[HSE06] 4H-silicon carbide, magnesium substituting for silicon (MgSi), 4H, Si(k) site, q = -1, S = 1/2, approx. Cs symmetry: sum of C atomic spin populations = 0.93 electrons, sum of Mg atomic spin populations = 0.05 electrons, sum of Si atomic spin populations = 0.02 electrons
[DD-PBE0 on HSE06 geometries] diamond cubic silicon in Fd3̄m, oxygen at an interstitial site complexed with carbon at an interstitial site (Oᵢ–Cᵢ), charge state +1, total spin 1/2, point group approx. Cs (remark: sensitive to the k-mesh): sum of C atomic spin populations = 0.45 electrons, sum of O atomic spin populations = 0.00 electrons, sum of Si atomic spin populations = 0.55 electrons
[DD-PBE0 on HSE06 geometries] C in Fd-3m, Cu on C's site, charge +1, spin 1, about C3v symmetry: sum of C atomic spin populations = 1.60 electrons, sum of Cu atomic spin populations = 0.40 electrons
[PBEsol on HSE06 geometries] quartz (silica) in P3₂21, copper at an interstitial site complexed with carbon substituting for silicon (Cuᵢ–C_Si), +2 charge state, S = 1/2, symmetry close to C1: sum of C atomic spin populations = 0.00 electrons, sum of Cu atomic spin populations = 0.59 electrons, sum of O atomic spin populations = 0.41 electrons, sum of Si atomic spin populations = 0.00 electrons